Q: What does DFT-r2SCAN give for Au<sub>2</sub>Al (Pnma)?
A: The density is 14.01 g/cm³, the cohesive energy is 3.75 eV/atom and the states at Fermi level is 0.208 per eV per atom.